Sc5GaN6 (Pmmm, No. 47), V_Sc[0] (site 2 of 3), 48-atom host supercell, chemical potentials taken from the elemental phases by r²SCAN+D3(BJ)-ATM -> energy of formation 10.28 eV
CdHg3ZnS5 (Cm, No. 8), Hg_i[0], 30-atom host supercell, chemical potentials taken from the elemental phases by GGA-PBEsol -> energy of formation 1.48 eV
CrMn5Fe2 (I4/mmm, No. 139), V_Cr[0], 32-atom host supercell, chemical potentials taken from the elemental phases by GGA-PBEsol (remark: doubtful) -> energy of formation 2.15 eV
Ca3Pd2 (R-3, No. 148), Pd_Ca[0] (14-fold site), 30-atom supercell, Ca-rich conditions by BEEF-vdW (remark: doubtful: it includes the strain energy of another functional's geometry) -> energy of formation 1.69 eV
Ca4Ir (Pm-3m, No. 221), V_Ca[0] (12-fold site), 40-atom supercell, Ca-rich conditions by r²SCAN (remark: doubtful) -> energy of formation 0.37 eV
RuRh3 (Pm-3m, No. 221), V_Ru[0], 32-atom supercell, Rh-rich conditions by GGA-PBEsol (remark: doubtful) -> energy of formation 1.43 eV
Ba2Lu2O5 (Ima2), neutral Li interstitial, 36-atom cell, from the pure elements by WC (remark: doubtful: it includes the strain energy of another functional's geometry) -> energy of formation 1.10 eV
AmOCl (P4/nmm, No. 129), V_O[0], 24-atom host supercell, chemical potentials taken from the elemental phases by GGA-PBEsol -> energy of formation 4.13 eV